Calculated properties

infinite-layer SrCuO2 [P4/mmm] by SOGGA -> electronic DOS in a window of about ±0.2 eV centered on the Fermi energy 0.177 states/eV per atom, ⟨vF⟩ 6.776 10⁵ m/s
Ba4 Li1 Zn1 [P4/mmm, No. 123] by r²SCAN (remark: without LO-TO splitting) -> highest phonon wavenumber at q = 0 (without LO–TO splitting) 229 cm-1
Ge1 In1 N2 Ti4 [P-6m2, No. 187] by PET-OMat-S (machine-learned potential) -> formation energy per atom -1.17 eV atom⁻¹
Al2 Bi1 In1 P2 [P3m1, No. 156] by LDA (remark: doubtful: it includes the strain energy of another functional's geometry) -> formation energy per atom -0.13 eV atom⁻¹
Cu1 Rb1 Se1 [I4/mmm, No. 139] by HSE06 -> effective mass of electrons 0.46 m_0
CaIr2O6 [P-31m] by vdW-DF2 (remark: doubtful: it includes the strain energy of another functional's geometry) -> formation energy per atom -1.56 eV atom⁻¹
B19 VPt [Pmma, No. 51] by PBEsol -> calculated band gap 0.00 eV
Al1 Li1 Mg2 O4 [I-42m, No. 121] by r²SCAN -> density 2.756 g/cc, mean nearest-neighbour distance 1.854 Å, a-axis lattice constant 4.523 Å, lattice parameter c 8.630 Å, avg. NN distance at the Mg site (4 neighbors) 1.963 Å
Cd2 S3 Se1 Zn2 [Cmm2, No. 35] by PBEsol -> effective mass of electrons 0.12 m_0
Ba2 O6 Sb1 Tl1 [I4/m, No. 87] by HSE06 (remark: doubtful) -> directionally averaged hole effective mass (harmonic mean) 1.536 m_0
BeCu2GeTe4 [I-42m] by r²SCAN -> volume 25.7 A^3/atom
Ga1 Pd1 V1 [P-62m, No. 189] by MACE-MPA-0 (machine-learned potential) -> formation energy per atom -0.30 eV atom⁻¹